{"compound": "antiperovskite Ni₃ZnN", "method": "r2SCAN meta-GGA", "electron-phonon resistivity at 300 K [μΩ-cm]": 58.6}
{"compound": "Ba₂Al₂GeSi", "space_group": "No. 25", "method": "rev-vdW-DF2", "calculated E_g [eV]": 0.00}
{"compound": "La2ZnSb", "space_group": "Fm-3m", "method": "r²SCAN+rVV10", "net magnetization [μB per atom]": 0.00}
{"compound": "Na₄MgCr₃O₁₂", "space_group": "No. 82", "method": "r2SCAN meta-GGA", "K_0 [GPa]": 55, "modulus of elasticity in shear [GPa]": 23, "elastic modulus [GPa]": 61}
{"compound": "Rb₂C₃O₃", "space_group": "No. 189", "method": "r²SCAN, of the electrons alone, at long wavelengths", "refractive index n": 1.564, "double refraction": 0.170}
{"compound": "antiperovskite La3InO", "space_group": "Pm-3m", "method": "PET-OMat, quasi-harmonic to first order, on a structure that the potential relaxed and DFT didn't", "mean linear thermal expansivity at 300 K calculated with a machine-learned force field (MLFF) [×10⁻⁶ K⁻¹]": 11.3, "mean α_L (ML potential, 300–1000 K) [×10⁻⁶ K⁻¹]": 11.8, "thermodynamic Grüneisen parameter at 300 K computed with a machine-learned interatomic potential": 1.46, "thermal pressure coefficient at 300 K from a machine-learning potential [MPa/K]": 2.18, "a-axis CTE at 300 K (MLIP) [×10⁻⁶ K⁻¹]": 11.3, "linear thermal expansivity parallel to b at T = 300 K (machine-learned force field) [×10⁻⁶ K⁻¹]": 11.3}
{"compound": "Lu₂(NO₂)Cl₅", "space_group": "No. 8", "method": "rev-vdW-DF2", "ΔH_f [eV/atom]": -1.89}
{"compound": "delafossite AgScO₂", "method": "r2SCAN meta-GGA", "electron DOS mass [m₀]": 0.79, "effective electron mass m_n* in the direction of lowest mass [m₀]": 0.31, "maximum directional electron effective mass [m₀]": 1.34, "vertical energy gap from the conduction band edge to the next band up [eV]": 2.15, "density of states effective mass of holes m_dh [m₀]": 4.05, "smallest principal effective mass of holes [m₀]": 0.82}
{"compound": "LaNiH₄", "space_group": "No. 63", "method": "r2SCAN meta-GGA", "net magnetization [μB per atom]": 0.00}
{"compound": "BaSrH₃", "space_group": "No. 187", "method": "r2SCAN meta-GGA", "V/N [A^3/atom]": 18.8}
{"compound": "rutile TiO2", "space_group": "P42/mnm", "method": "r2SCAN meta-GGA", "ΔH_f [eV/atom]": -3.33, "measured": "formation enthalpy = -944 kJ/mol (rutile, 298 K)"}
{"compound": "KTaMoO₆", "space_group": "No. 6", "method": "r2SCAN meta-GGA", "ρ_calc [g/cm^3]": 5.65, "cohesive energy of the solid [eV/atom]": 6.01}
{"compound": "BaRhBi₃", "space_group": "No. 107", "method": "r2SCAN meta-GGA", "ρ_calc [g/cm^3]": 9.54, "formation energy ΔE_cp relative to the most competing phases [meV atom⁻¹]": 67, "cohesive energy of the solid [eV/atom]": 3.37, "DOS at E_F [per eV per atom]": 0.64}
{"compound": "Li3LuF6", "space_group": "C2", "method": "r²SCAN+rVV10", "V/N [A^3/atom]": 11.6}
{"compound": "Sr₆PbSn₂Se₉", "space_group": "No. 8", "method": "r²SCAN+rVV10", "ρ_calc [g/cm^3]": 5.21, "formation energy ΔE_cp relative to the most competing phases [meV atom⁻¹]": 27, "cohesive energy of the solid [eV/atom]": 4.30}
{"compound": "HfOBr₂", "space_group": "No. 71", "method": "r2SCAN meta-GGA", "high-frequency dielectric constant": 3.90, "frequency of the lowest-lying optic mode at the zone centre [cm⁻¹]": -80, "maximum phonon frequency ω_max at Γ (with NAC) [cm⁻¹]": 788}